DFT results

Formula & Space group & Case & Theory & Result & experiment \\
\hline
indium gallium oxide (InGaO$_3$) & R3c, rhombohedral & +3% biaxial strain parallel to (0001), zero out-of-plane strain & HSE06@PBE & calculated smallest direct gap 2.810 eV & unstrained InGaO3 (β-Ga2O3 type, C2/m): band gap = 3.3 eV (approximate) \\
AlBNAs & R3m, rhombohedral & under 2 GPa pressure & SevenNet-0 (machine-learned potential) & volume 13.1 Å³ per atom & - \\